DFT results

Formula; Case; Method; Remark; Result
isolated system of one neutral carbon atom and one neutral cobalt atom; lowest electronic state found, relative to the separated-atom limit; scalar-relativistic MP2; not checked against measurements; "interatomic potential at 0.8 Å 45.98 eV; interatomic potential at 0.9 Å 22.66 eV"
isolated system of one neutral tungsten atom and one neutral thallium atom; lowest electronic state found, relative to the separated-atom limit; scalar-relativistic MP2; "not checked against measurements; lacks spin-orbit coupling, which matters here; less sure, as one determinant describes the pair poorly"; "interatomic potential at 1.4 Å 61.49 eV; interatomic potential at 1.5 Å 40.86 eV; interatomic potential at 2 Å 4.145 eV"
an isolated pair of neutral Na and Pb atoms; lowest electronic state found, relative to the separate atoms; scalar-relativistic r2SCAN; "not checked against measurements; lacks spin-orbit coupling, which matters here"; "interatomic potential at 1.5 Å 15.35 eV; interatomic potential at 1.6 Å 10.48 eV; interatomic potential at 1.8 Å 4.728 eV; interatomic potential at 2 Å 1.765 eV; interatomic potential at 2.2 Å 0.183 eV; interatomic potential at 2.4 Å -0.649 eV"
isolated system of one neutral iron atom and one neutral yttrium atom; lowest electronic state found, relative to the separated-atom limit; scalar-relativistic Hartree-Fock; not checked against measurements; interatomic potential at 2 Å 3.469 eV